DFT results

r²SCAN run on Mg8Cd8Te3Se12S (C2), (011) surface finished: E_surf = 0.41 J/m2
r2SCAN+rVV10 run on Sm16RuZn7Sb32 (I-42m, tetragonal) finished: ΔEf = -0.84 eV per atom
HSE06+D3 run on Pd4Te3Cl4 (P-1, triclinic) finished: computed band gap = 1.36 eV
RPBE run on (001)-oriented Ni2InGe surface (P2_1/m, monoclinic) (remark: on (001), next to In and Ni) finished: final-state energy EFS for H2 dissociation (adjacent fragments, RPBE) = 0.55 eV
r²SCAN run on YAgBi2 (P4/nmm) finished: net magnetization = 0.00 μB per atom
r²SCAN run on (121)-oriented Y3Cu4Si4 surface (Immm, orthorhombic) finished: ΔE_H* (r2SCAN) = -0.51 eV, CH3 adsorption energy (r2SCAN) = 0.16 eV, difference in adsorption energy (H minus CH3) at the r2SCAN level = -0.68 eV
the study of a defect (r2SCAN+rVV10, along one configuration coordinate) run on carbon dioxide (CO2) (Pa-3, cubic), beryllium substituting for carbon (remark: relaxed again to a volume 8% smaller than its try's) finished: full width at half maximum of the defect emission at 300 K = 0.91 eV, Huang–Rhys parameter S of the defect center = 9.5
r²SCAN run on TaV2C2 (R-3m, rhombohedral), interstitial aluminum atom finished: interstitial aluminum binding energy = -3.13 eV, voltage on addition of one Al atom = -1.04 V, change in cell volume induced by one extra aluminum atom = 16.6 Å3, ΔM_tot of the cell on adding one Al atom = 3.3 Bohr magnetons